Computed values

BiSc2SbSe2Te4 [Pm] / HSE06 (remark: doubtful: it includes the strain energy of another functional's geometry) / energy of mixing from BiSb3Se2Te4 and BiSc3Se2Te4 in the P1 structure: 15.42 meV/atom